Simulation summary

SG4 gives the (001) surface plane of monoclinic Ti3Rh2Pt2 intermetallic (#12) (film thickness 6.3 Å) a density of electronic states g(E) within roughly 0.2 eV on either side of the Fermi level of 0.812 states/eV per atom. r²SCAN gives tetragonal SrSnS2F (#129) a density of electronic states g(E) within roughly 0.2 eV on either side of the Fermi level of 0.173 states/eV per atom. HSE predicts that the (10-10) surface plane of hexagonal YCuIn intermetallic (#189) (film thickness 12.9 Å) has a density of electronic states g(E) within roughly 0.2 eV on either side of the Fermi level of 0.569 states/eV per atom. HSE predicts that the (100) surface plane of monoclinic V2Mo5 intermetallic (#12) (film thickness 9.6 Å) has a density of electronic states g(E) within roughly 0.2 eV on either side of the Fermi level of 0.659 states/eV per atom. r²SCAN+SOC predicts that monoclinic PdAu2Cu2Zn2 intermetallic (#12) has a density of electronic states g(E) within roughly 0.2 eV on either side of the Fermi level of 0.286 states/eV per atom. r²SCAN+SOC predicts that the monoclinic strontium nickel germanide Sr2NiGe2 (010) surface (#12) (film thickness 6.4 Å) has a density of electronic states g(E) within roughly 0.2 eV on either side of the Fermi level of 0.711 states/eV per atom. r²SCAN predicts that the monoclinic hafnium titanium tantalum nitride Hf3Ti2TaN6 (010) surface (#12) (film thickness 4.7 Å) has a density of electronic states g(E) within roughly 0.2 eV on either side of the Fermi level of 0.627 states/eV per atom. rev-vdW-DF2 gives the hexagonal Hf4C2AsSe (11-20) surface (#187) (film thickness 6.8 Å) a density of electronic states g(E) within roughly 0.2 eV on either side of the Fermi level of 0.457 states/eV per atom. PBEsol+SOC predicts that Ni3In (I4/mmm) (remark: doubtful: the average over energy may be far from the value at the Fermi level itself, and can even change the other way) has a density of electronic states g(E) within roughly 0.2 eV on either side of the Fermi level of 1.345 states/eV per atom. r²SCAN+SOC predicts that the (001) surface of Zr5S2 (C2/c) (12.7 Å film) has a density of electronic states g(E) within roughly 0.2 eV on either side of the Fermi level of 0.765 states/eV per atom. HSE gives the (100) surface plane of tetragonal Nb8In intermetallic (#139) (film thickness 14.7 Å) a density of electronic states g(E) within roughly 0.2 eV on either side of the Fermi level of 0.878 states/eV per atom. r²SCAN gives the (100) surface plane of tetragonal Hf2Ir intermetallic (#139) (film thickness 8.1 Å) a density of electronic states g(E) within roughly 0.2 eV on either side of the Fermi level of 0.877 states/eV per atom.